{"formula": "the reaction Pt(CH2CHCH2)* → Pt* + CH2CHCH2* on Pt(111)", "xc": "rev-vdW-DF2", "Pt-C bond length in the transition state (breaking bond) [angstrom]": 2.51, "imaginary frequency of the transition state (magnitude, rigid slab) [cm-1]": 116, "net adsorbate charge at the transition state from Bader analysis [e]": 0.07, "ZPE difference between transition state and initial state [eV]": -0.05}
{"formula": "bare Co(0001) surface", "case": "ordered monolayer of the phosphonic acid C6H6F9O3P (R-PO(OH)2 → RPO3H* + ½ H2, R = 1H,1H,2H,2H-perfluorohexyl), packing density 3.81 molecules/nm², 2 per supercell", "xc": "optB88-vdW on rev-vdW-DF2 geometries", "remark": "not checked against measurements", "average reaction energy per adsorbate (uncoated surface and gas as reference, negative = favourable) [eV]": -2.54}
{"formula": "the aqueous cleavage of the In-P bond of In(OH)2(H2O)-PH2 (a cluster model of InP) by HF", "case": "2 further explicit waters, etchant at 1 mol/L, a path on which the metal first binds the new group", "xc": "r²SCAN-D4/SMD//B3LYP-D4", "remark": "this method missed its lab check; the metal has fewer neighbors than in many solids, so may react far more easily than its film; the metal may hold too few waters; ωB97M-V's barriers on metals are below measured ones", "Δ‡G at 25 °C (greatest increase from the reactants or any preceding local minimum, counting those off the path) [kJ mol⁻¹]": 84.7, "common logarithm of the transition-state theory (TST) rate per bond per second in 1 molar etchant at 25 °C": -2.1}
{"formula": "SiC", "sg": "No. 186", "case": "O interstitial at the Si-core 30° basal Shockley partial dislocation, 4H polytype, Burgers vector 1/3⟨1-100⟩, line along ⟨11-20⟩, glide plane (0001), core structure: glide set, with its core atoms paired along the line, one defect per 12.3 Å of line", "xc": "DFT (r2SCAN)", "distance between oxygen and its closest atom in the bulk, charge 0 [angstrom]": 1.41, "Löwdin charge of O in the bulk, charge state 0 [e]": -0.57, "relaxation volume in the bulk, charge state 0 [Å^3]": 10.0}
{"formula": "diamond (110) face with all other surface sites capped by H atoms", "case": "reaction Br* + H* → HBr(g) (recombinative desorption) at two bonded surface atoms (C-Br and C-H), lateral cell area of 1.07 nm²", "xc": "r²SCAN+rVV10", "remark": "the surface rearranged as it relaxed", "difference in zero-point energy between the separated products and the reactant state (products minus reactant) [eV]": -0.23}
{"formula": "gas-phase dissociative electron attachment e⁻ + MnCp(CO)2(NCMe) → Mn(CO)2(NCMe)⁻ + Cp", "case": "NCMe: acetonitrile", "xc": "PBE0-D3(BJ)//ωB97X-D3(BJ)", "remark": "not checked against measurements; the double hybrid and the other functionals disagree; a ground state's spin is unsure", "0 K thermochemical threshold energy [eV]": 2.09}
{"formula": "rhombohedral YOF", "case": "Nb substituting for Y (Nb_Y)", "xc": "DD-RSH-CAM", "remark": "a further charge may be stable; the carriers may be the host's own; a charge may not be stable", "lower limit of the stable charge states [e]": -4}
{"formula": "the reaction Ti(CH3CH(CH3)O)4(g) + 1/2 [AlI3]2(g) + 3/2 H2(g) → TiAl(s) + 2 CH3CH(CH3)OH(g) + 2 CH3C(CH3)O(g) + 3 HI(g)", "xc": "ωB97M-V with measured sublimation enthalpies and rev-vdW-DF2's formation energy of the solid", "remark": "this method missed its lab check", "ΔH_rxn(298 K) [eV]": 7.29}
{"formula": "the reaction N2H4* → 2 NH2* on Ru(0001) precovered with 1.3 cod per nm²", "case": "1.59 nm² cell, cod: 1,5-cyclooctadiene", "xc": "harmonic transition-state theory on RPBE//rev-vdW-DF2", "remark": "any barrier to entering the layer is left out", "log10(reaction probability per collision from the gas) at 300 °C, site blocking by the layer ignored": -2.6}
{"formula": "single Ta atom on unsupported pristine trigonal-prismatic (1H) monolayer MoS₂ at 4% equibiaxial tensile strain", "xc": "HSE06+rVV10 on r²SCAN+rVV10 geometries", "remark": "the same calculation in r2SCAN+rVV10 missed its lab check", "adsorption energy at the most stable site, relative to the isolated atom (positive = bound) [eV]": 5.66}
{"formula": "amorphous HfO₂ with a surface OH density of 6.7 nm⁻²", "case": "band of the symmetric C-H stretch of CH3 bonded to Si (3 modes per cell) at the reacting site after the step O-H* + SiMe3(NMe2) → O-SiMe3* + HNMe2, A_cell = 1.2 nm²", "xc": "rev-vdW-DF2", "remark": "such values missed their lab check in r2SCAN+rVV10; one small patch, and a learned potential made the glass; the product may have lower forms", "intensity-weighted mean harmonic frequency [cm-1]": 2921}
{"formula": "gas-phase conversion of WCl₄F to WCl₃F₂ via protonolysis by HF with release of HCl", "xc": "ωB97X-D3(BJ)", "W-F distance (new bond, first product) [angstrom]": 1.82, "Mayer bond index for the W-F bond formed in the first product": 1.10, "charge on W in the first product from Hirshfeld population analysis [e]": 0.70, "newly formed H–Cl bond distance in product 2 [angstrom]": 1.28, "Mayer bond order of the new H-Cl bond in the second product": 0.99}
{"formula": "α-quartz SiO2", "sg": "P3221", "case": "Hf on Si's site next to interstitial F, net spin 1 μB at charge 0 and 0 μB at charge -1, in a metastable form at charge -1", "xc": "hybrid DFT (HSE06)", "trap level E_t − E_v (1−/0) [eV]": 1.98, "trap depth E_c − E_t (1−/0) [eV]": 5.84}
{"formula": "atomic H on the Si-terminated C49-TiSi2(021) surface", "case": "axes a < c < b, the most weakly bound atom of an adsorbed layer of 9.8 H atoms/nm² (8 per cell), with the others left on the surface, most stable site", "xc": "rev-vdW-DF2", "remark": "the real surface would probably be partly covered by its own adatoms", "largest shift in a host atom's position caused by all hydrogen atoms in the cell [angstrom]": 0.78, "energy needed to deform the host lattice to accommodate all H atoms in the cell [eV]": 1.59}
{"formula": "Re", "sg": "No. 194", "case": "bound vacancy–nitrogen pair, N coordinated by 5 Re, vacancy formation energy included, N from NH₃ releasing H₂", "xc": "RPBE on rescaled r²SCAN geometries", "remark": "not checked against measurements", "solution energy without ZPE correction [eV]": 3.61, "solution energy with zero-point vibrational energy (ZPVE) evaluated at the r2SCAN level [eV]": 3.21}
{"formula": "anatase TiO2", "sg": "I41/amd", "case": "Zn on Ti's site, charge -1, spin 1/2, about C2v symmetry, nucleus: Ti with 6 O at 1.84 to 2.07 Å, 2.07 Å from the atom with the most spin, mean of 2 alike", "xc": "hybrid DFT (HSE06)", "remark": "this charge is never the stable one", "smallest-magnitude principal value of the ⁴⁷Ti hyperfine tensor [MHz]": 3.05, "principal value of A(⁴⁷Ti) with the second-largest magnitude [MHz]": 3.52, "⁴⁷Ti principal hyperfine coupling constant (largest in magnitude) [MHz]": 3.67, "core-polarization contribution to the ⁴⁷Ti isotropic hyperfine coupling [MHz]": -1.14}
{"formula": "O vacancy with added 2 F near the interface of SiO2 on relaxed Si0.5Ge0.5(001)", "case": "within non-crystalline SiO₂, 0.0 Å from interface no. 1", "xc": "HISS", "remark": "one site in one model; not checked against measurements", "total detachment energy of 2 F to free atoms at unchanged charge state 0 [eV]": 9.85, "binding energy w.r.t. 2 gas-phase F atoms (positive when bound), Fermi level at the valence band edge of Si₀.₅Ge₀.₅ [eV]": 9.85, "binding energy vs. 2 free F atoms (bound if > 0), Fermi energy at the centre of the Si₀.₅Ge₀.₅ gap [eV]": 9.85, "E_bind (positive = bound) referenced to 2 F atoms in vacuum, E_F = E_C of Si₀.₅Ge₀.₅ [eV]": 9.85}
{"formula": "bare NiSi(010), in the setting Pnma, whose b is the shortest axis", "case": "F atom (bonded to C; one of 6 alike) of intact adsorbed hexafluorobutadiene, coverage 0.89 per nm²", "xc": "RPBE ΔSCF on r²SCAN+rVV10 geometries", "remark": "not checked against measurements; the thin slab distorts; the surface is metastable, as it has a lower form; at best metastable, as a reacted form is lower", "ΔE_B(F 1s) + Φ(adsorbate-free surface), relative to the average over 6 F bonded to C in gaseous C₄F₆ [eV]": -3.58}
{"formula": "MgO", "sg": "Fm-3m", "case": "Al on Mg's site next to Ti on Mg's site, charge 0, spin 3/2, about C2v symmetry, nucleus: O with 1 Al at 1.91 Å, 4 Mg at 2.02 to 2.33 Å and 1 Ti at 2.23 Å, 2.23 Å from the atom with the most spin, mean of 2 alike", "xc": "hybrid DFT (HSE06)", "spin-up minus spin-down p occupation in the atom's PAW sphere [electrons]": 0.010}
{"formula": "CoCp2 adsorbed on hydroxylated β-Ga2O3(010), with 5.8 terminal OH and 5.8 bridging OH per nm²", "case": "adsorbed without dissociation, 0.73/nm²", "xc": "RPBE-D3//r²SCAN+rVV10", "remark": "not checked against measurements", "E_ad (negative values indicate attraction to the surface) [eV]": -0.89}
{"formula": "cubic SrTiO₃", "sg": "No. 221", "case": "Pd substituting for Ti (Pd_Ti)", "xc": "DD-RSH-CAM", "remark": "this charge state isn't settled", "shortest Pd–O bond length, q = 0 [angstrom]": 1.97, "Pd displacement from the ideal lattice site, charge state 0 [angstrom]": 0.00, "shortest Pd–O bond length, q = -2 [angstrom]": 2.12, "Pd displacement from the ideal lattice site, charge state -2 [angstrom]": 0.00, "shortest Pd–O bond length, q = -3 [angstrom]": 2.13, "Pd displacement from the ideal lattice site, charge state -3 [angstrom]": 0.05}
{"formula": "clean AlSb (110) facet", "case": "reaction Sb(CH3)3(g) → Sb(CH3)2* + CH3* (dissociative adsorption; Sb(CH3)2 goes to the Sb atom and CH3 to the Al atom) at two bonded surface atoms (bare Al and bare Sb), lateral cell area of 1.61 nm²", "xc": "transition-state theory on r²SCAN+rVV10", "remark": "this method missed its lab check on barriers; a higher saddle may lie on the way", "log10 of the gas-surface reaction rate in s⁻¹ per free site at a reactant gas pressure of 1 Torr and 400 °C": -2.8, "log10 of the gas-surface reaction rate in s⁻¹ per free site at a reactant gas pressure of 1 Torr and 550 °C": -2.0, "log10 of the gas-surface reaction rate in s⁻¹ per free site at a reactant gas pressure of 1 Torr and 700 °C": -1.4, "log10 of the rate constant in s⁻¹ from the adsorbed state at 400 °C": 1.2, "log10 of the rate constant in s⁻¹ from the adsorbed state at 550 °C": 3.5, "log10 of the rate constant in s⁻¹ from the adsorbed state at 700 °C": 5.1}
{"formula": "clean a-Al₂O₃ slab", "case": "surface O atom (bonded to 2 Al, and to In of the adsorbate; 0.5 Å below the adsorbate-free surface's top heavy atom) beside intact adsorbed InMe3, coverage 0.90 × 10¹⁴ cm⁻²", "xc": "HSE06 ΔSCF on r²SCAN+rVV10 geometries", "remark": "its lab check passed, but had no case like this; one small patch, and a learned potential made the glass; partly dissociated, with a bond stretched by over 18%; at best metastable, as a reacted form is lower", "E_B(O 1s) (adsorbate-free surface E_vac = 0, calibrated to one experimental line) [eV]": 536.22, "O 1s binding energy shift relative to the substrate peak [eV]": -0.60}
{"formula": "HfO₂/SiO₂ on strained Si₀.₇₅Ge₀.₂₅(001) lattice-matched in plane to Si", "case": "Si atom (bonded to 1 O at 1.64 Å, 1 P at 2.33 Å and 2 Si at 2.33 to 2.35 Å; bonded to the added P; 0.7 Å into the Si0.75Ge0.25 from the Si0.75Ge0.25/SiO2 interface at the channel's lower face) at a Si dangling bond (backed by two Ge and one Si) with P in place of the Si (charge 0; 0.5 Å into the Si0.75Ge0.25 from the Si0.75Ge0.25/SiO2 interface at the channel's lower face) in a stack", "xc": "hybrid DFT (HSE06)", "remark": "one small model of the interface; the alloy is an ordered stand-in", "ground-state intrinsic atomic orbital (IAO) charge on the silicon atom [e]": 0.66}
{"formula": "gas-phase adduct of NbF₂I₃ with HI preceding protonolysis to NbFI₄ and HF", "case": "multiplicity: singlet", "xc": "PBE0-D3(BJ)//ωB97X-D3(BJ)", "remark": "not checked against measurements", "ΔH_298 with respect to the isolated reactants [kJ mol⁻¹]": -11.3}
{"formula": "H-terminated GaN(0001) apart from the reaction site", "case": "reaction GeH4(g) + NH2* → NH(GeH3)* + H2(g) (exchange with a surface group; the two bonds swap partners) at a surface Ga atom, H-covered to 0.75 monolayer, next to an H-covered Ga, 1.05 nm² periodic surface cell", "xc": "RPBE//r²SCAN+rVV10", "remark": "not checked against measurements; the surface rearranged as it relaxed", "adsorption energy before reaction (negative if bound) [eV]": 0.02, "reaction energy from separated reactants to separated products [eV]": 0.43, "E(adsorbed products) − E(separated reactants), before desorption [eV]": 0.47, "energy of desorption of the gaseous product [eV]": -0.04}
{"formula": "a-In–Ga–Zn–O with cation ratio In:Ga:Zn = 1:2:1", "case": "O atom (bonded to 2 In and 1 Ga at 1.84 to 2.14 Å), undefected host, quenched structure no. 8", "xc": "HSE06 on r²SCAN geometries", "remark": "such values missed their lab check; a learned potential made the glass", "¹⁷O NMR quadrupolar coupling parameter C_Q [MHz]": 4.76}
{"formula": "InGaAs₂", "case": "knocked-on indium atom, CuAu-ordered ZB, knock-on atom with 4 As neighbours, 144-atom box at 0 K, near-[1̄1̄1̄] recoil (≈3° off), 67° off the nearest bond, undeflected path passing 2.1 Å from the As atom 4.3 Å ahead, single 9.09 eV recoil run", "xc": "HSE06 on r²SCAN geometries", "remark": "not checked against measurements; may be off, as a trajectory didn't conserve energy well", "excess potential energy ΔE_pot over the pristine lattice at the trajectory's highest-energy snapshot [eV]": 7.58}
{"formula": "monoclinic ZrO₂", "sg": "No. 14", "case": "N-Si pair (N_O–Si_Zr), charge +2, spin 1/2, on the O site with 3 Zr at a mean 2.09 Å, about C1 symmetry, nucleus: Zr with 6 O at 2.05 to 2.28 Å and 1 N at 2.24 Å, 2.24 Å from the atom with the most spin", "xc": "DD-PBE0 on HSE06 geometries", "⁹¹Zr quadrupole coupling constant C_Q [MHz]": 29.2, "spin density integrated over the atom's Voronoi cell [electrons]": -0.009}
{"formula": "antimony-doped 2H-MoTe₂ (P63/mmc) at a doping concentration of 1.6×10²¹ cm⁻³ (6.25% of Te sites)", "case": "layered crystal in bulk form, neutral dopant superlattice, r2SCAN+rVV10 cell parameters of the undoped host, SOC excluded", "xc": "LAK on r²SCAN+rVV10 geometries", "remark": "not checked against measurements; its carriers are neither clearly free nor bound; the valence band edge is ill-defined", "energy of the lowest VBM-derived level in the doped crystal relative to the undoped VBM [eV]": -0.328, "spectral weight w of the lowest-lying state split from the VB edge [%]": 26, "shift of the second-lowest VBM sublevel (doped − undoped) [eV]": 0.327, "spectral weight of the second-lowest VBM-derived level [%]": 68}
{"formula": "CH₃C(C)NCCHN* → CH₃C(C)NC* + HCN* over CoAl(110) terminated by Al and Co, I precoverage 2.2 nm⁻²", "case": "lateral cell area: 0.91 nm²", "xc": "optB88-vdW//rev-vdW-DF2", "remark": "not checked against measurements", "reaction energy with each species adsorbed separately [eV]": -0.44}
{"formula": "hydroxylated rutile SnO₂(110) with 4.7 terminal and 4.7 bridging OH groups per nm²", "case": "reaction OH* + HCOOH → O2CH* + H2O (surface group's replacement), lateral cell area of 1.29 nm²", "xc": "transition-state theory on r²SCAN+rVV10", "remark": "not checked against measurements; sensitive to the slab's thickness", "log10 of the rate constant in s⁻¹ from the adsorbed state at 300 °C": 3.3, "log10 of the rate constant in s⁻¹ from the adsorbed state at 400 °C": 4.6}